First-principles data

NiAs-type nickel monoantimonide was studied in GGA-PBEsol (remark: not checked against measurements), where its electron-phonon coupling constant λ equals 0.286, its transport electron-phonon coupling constant λ_tr (along a) equals 0.311, its transport electron-phonon coupling constant λ_tr (along c) equals 0.347 and its logarithmic average phonon energy ω_log equals 14.4 meV. Within r²SCAN, Ti2AlN [P63/mmc] (remark: not checked against measurements) is found to have an electron-phonon coupling constant λ of 0.280, a transport electron-phonon coupling constant λ_tr (along a) of 0.294, a transport electron-phonon coupling constant λ_tr (along c) of 0.294 and a logarithmic average phonon energy ω_log of 35.8 meV. Within GGA-PBEsol, strontium silver germanide (SrAg2Ge2) [I4/mmm, no. 139] (remark: not checked against measurements) is found to have an electron-phonon coupling constant λ of 0.320, a transport electron-phonon coupling constant λ_tr (along a) of 0.317, a transport electron-phonon coupling constant λ_tr (along c) of 0.295 and a logarithmic average phonon energy ω_log of 12.1 meV. Within RPBE, θ-CuGa2 (remark: not checked against measurements) is found to have an electron-phonon coupling constant λ of 0.468, a transport electron-phonon coupling constant λ_tr (along a) of 0.489, a transport electron-phonon coupling constant λ_tr (along c) of 0.422 and a logarithmic average phonon energy ω_log of 11.8 meV. Within r²SCAN, hexagonal niobium disilicide (remark: not checked against measurements) is found to have an electron-phonon coupling constant λ of 0.370, a transport electron-phonon coupling constant λ_tr (along a) of 0.372, a transport electron-phonon coupling constant λ_tr (along c) of 0.332 and a logarithmic average phonon energy ω_log of 28.1 meV. Within GGA-PBEsol, cubic Laves phase Al2Lu (remark: not checked against measurements) is found to have an electron-phonon coupling constant λ of 0.373, a transport electron-phonon coupling constant λ_tr of 0.387 and a logarithmic average phonon energy ω_log of 18.5 meV. the Zr-Ir compound ZrIr [Cmcm, no. 63] was studied in r²SCAN (remark: not checked against measurements), where its electron-phonon coupling constant λ equals 0.199, its transport electron-phonon coupling constant λ_tr (along a) equals 0.222, its transport electron-phonon coupling constant λ_tr (along b) equals 0.219, its transport electron-phonon coupling constant λ_tr (along c) equals 0.193 and its logarithmic average phonon energy ω_log equals 12.0 meV. the Al-Ca compound Al4Ca [I4/mmm, no. 139] was studied in r²SCAN (remark: not checked against measurements), where its electron-phonon coupling constant λ equals 0.416, its transport electron-phonon coupling constant λ_tr (along a) equals 0.470, its transport electron-phonon coupling constant λ_tr (along c) equals 0.384 and its logarithmic average phonon energy ω_log equals 14.6 meV. Mo (molybdenum) was studied in GGA-PBEsol (remark: not checked against measurements), where its electron-phonon coupling constant λ equals 0.428, its transport electron-phonon coupling constant λ_tr equals 0.392 and its logarithmic average phonon energy ω_log equals 22.9 meV. As measured, it has an electron–phonon coupling constant of 0.41 (bcc, by McMillan's formula, Coulomb pseudopotential taken as 0.13). the Li-Ag-Sn compound Li2AgSn [F-43m, no. 216] was studied in r2SCAN with spin–orbit coupling (remark: not checked against measurements), where its electron-phonon coupling constant λ equals 0.362, its transport electron-phonon coupling constant λ_tr equals 0.353 and its logarithmic average phonon energy ω_log equals 13.2 meV. Within r²SCAN, D022 NbPd3 (remark: not checked against measurements) is found to have an electron-phonon coupling constant λ of 0.255, a transport electron-phonon coupling constant λ_tr (along a) of 0.249, a transport electron-phonon coupling constant λ_tr (along c) of 0.238 and a logarithmic average phonon energy ω_log of 16.8 meV. the V-Ir compound VIr3 [Pm-3m, no. 221] was studied in RPBE (remark: not checked against measurements), where its electron-phonon coupling constant λ equals 0.293, its transport electron-phonon coupling constant λ_tr equals 0.315 and its logarithmic average phonon energy ω_log equals 17.8 meV. Within r²SCAN, D022 TaPd3 (remark: not checked against measurements) is found to have an electron-phonon coupling constant λ of 0.182, a transport electron-phonon coupling constant λ_tr (along a) of 0.187, a transport electron-phonon coupling constant λ_tr (along c) of 0.183 and a logarithmic average phonon energy ω_log of 15.3 meV. Within r2SCAN with spin–orbit coupling, zirconium nickel silicide (ZrNi2Si2) [I4/mmm, no. 139] (remark: not checked against measurements) is found to have an electron-phonon coupling constant λ of 0.299, a transport electron-phonon coupling constant λ_tr (along a) of 0.325, a transport electron-phonon coupling constant λ_tr (along c) of 0.334 and a logarithmic average phonon energy ω_log of 21.5 meV. L11 PtCu was studied in r2SCAN with spin–orbit coupling (remark: not checked against measurements), where its electron-phonon coupling constant λ equals 0.161, its transport electron-phonon coupling constant λ_tr (along a) equals 0.179, its transport electron-phonon coupling constant λ_tr (along c) equals 0.113 and its logarithmic average phonon energy ω_log equals 15.1 meV. Within RPBE, L21 Rh2CuSn (remark: not checked against measurements) is found to have an electron-phonon coupling constant λ of 0.101, a transport electron-phonon coupling constant λ_tr of 0.111 and a logarithmic average phonon energy ω_log of 12.0 meV. Within r2SCAN with spin–orbit coupling, L12 PdCu3 [Pm-3m] (remark: not checked against measurements) is found to have an electron-phonon coupling constant λ of 0.130, a transport electron-phonon coupling constant λ_tr of 0.129 and a logarithmic average phonon energy ω_log of 16.0 meV. Cu3Au-type TiIr3 was studied in GGA-PBEsol (remark: not checked against measurements), where its electron-phonon coupling constant λ equals 0.394, its transport electron-phonon coupling constant λ_tr equals 0.409 and its logarithmic average phonon energy ω_log equals 17.6 meV. calcium silver germanide (CaAg2Ge2) [I4/mmm, no. 139] was studied in r²SCAN (remark: not checked against measurements), where its electron-phonon coupling constant λ equals 0.300, its transport electron-phonon coupling constant λ_tr (along a) equals 0.301, its transport electron-phonon coupling constant λ_tr (along c) equals 0.284 and its logarithmic average phonon energy ω_log equals 12.8 meV. tantalum boride (Ta3B2) [P4/mbm, no. 127] was studied in r2SCAN with spin–orbit coupling (remark: not checked against measurements), where its electron-phonon coupling constant λ equals 0.202, its transport electron-phonon coupling constant λ_tr (along a) equals 0.211, its transport electron-phonon coupling constant λ_tr (along c) equals 0.204 and its logarithmic average phonon energy ω_log equals 26.7 meV. delta-Pd2Al3 was studied in GGA-PBEsol (remark: not checked against measurements), where its electron-phonon coupling constant λ equals 0.193, its transport electron-phonon coupling constant λ_tr (along a) equals 0.202, its transport electron-phonon coupling constant λ_tr (along c) equals 0.181 and its logarithmic average phonon energy ω_log equals 21.2 meV. BaAg5 [P6/mmm] was studied in GGA-PBEsol (remark: not checked against measurements), where its electron-phonon coupling constant λ equals 0.464, its transport electron-phonon coupling constant λ_tr (along a) equals 0.508, its transport electron-phonon coupling constant λ_tr (along c) equals 0.563 and its logarithmic average phonon energy ω_log equals 8.02 meV. the Mg-Cu compound MgCu2 [Fd-3m, no. 227] was studied in GGA-PBEsol (remark: not checked against measurements), where its electron-phonon coupling constant λ equals 0.239, its transport electron-phonon coupling constant λ_tr equals 0.226 and its logarithmic average phonon energy ω_log equals 16.9 meV. Within r²SCAN, LuSi (lutetium monosilicide) [Cmcm, no. 63] (remark: not checked against measurements) is found to have an electron-phonon coupling constant λ of 0.272, a transport electron-phonon coupling constant λ_tr (along a) of 0.288, a transport electron-phonon coupling constant λ_tr (along b) of 0.277, a transport electron-phonon coupling constant λ_tr (along c) of 0.329 and a logarithmic average phonon energy ω_log of 19.6 meV. Within GGA-PBEsol, the Li-Rh-Al compound Li2RhAl [F-43m, no. 216] (remark: not checked against measurements) is found to have an electron-phonon coupling constant λ of 0.273, a transport electron-phonon coupling constant λ_tr of 0.287 and a logarithmic average phonon energy ω_log of 19.8 meV. strontium nickel germanide (SrNi3Ge2) [P63/mmc, no. 194] was studied in RPBE (remark: not checked against measurements), where its electron-phonon coupling constant λ equals 0.280, its transport electron-phonon coupling constant λ_tr (along a) equals 0.285, its transport electron-phonon coupling constant λ_tr (along c) equals 0.300 and its logarithmic average phonon energy ω_log equals 11.8 meV. NiAs-type IrSn [P63/mmc, no. 194] was studied in r²SCAN (remark: not checked against measurements), where its electron-phonon coupling constant λ equals 0.355, its transport electron-phonon coupling constant λ_tr (along a) equals 0.341, its transport electron-phonon coupling constant λ_tr (along c) equals 0.421 and its logarithmic average phonon energy ω_log equals 9.68 meV. Within r²SCAN, epsilon-dititanium nitride (remark: not checked against measurements) is found to have an electron-phonon coupling constant λ of 0.363, a transport electron-phonon coupling constant λ_tr (along a) of 0.391, a transport electron-phonon coupling constant λ_tr (along c) of 0.371 and a logarithmic average phonon energy ω_log of 33.5 meV. Within r²SCAN, B2 ruthenium monoaluminide [Pm-3m, no. 221] (remark: not checked against measurements) is found to have an electron-phonon coupling constant λ of 0.382, a transport electron-phonon coupling constant λ_tr of 0.406 and a logarithmic average phonon energy ω_log of 19.4 meV. Within RPBE, hexagonal vanadium disilicide (remark: not checked against measurements) is found to have an electron-phonon coupling constant λ of 0.374, a transport electron-phonon coupling constant λ_tr (along a) of 0.374, a transport electron-phonon coupling constant λ_tr (along c) of 0.392 and a logarithmic average phonon energy ω_log of 31.6 meV. Within r²SCAN, lithium nickel nitride (Li5Ni3N3) [P-62m, no. 189] (remark: not checked against measurements) is found to have an electron-phonon coupling constant λ of 0.0803, a transport electron-phonon coupling constant λ_tr (along a) of 0.0835, a transport electron-phonon coupling constant λ_tr (along c) of 0.0756 and a logarithmic average phonon energy ω_log of 31.8 meV. the Y-Au compound YAu2 [I4/mmm, no. 139] was studied in r²SCAN (remark: not checked against measurements), where its electron-phonon coupling constant λ equals 0.221, its transport electron-phonon coupling constant λ_tr (along a) equals 0.245, its transport electron-phonon coupling constant λ_tr (along c) equals 0.204 and its logarithmic average phonon energy ω_log equals 9.47 meV.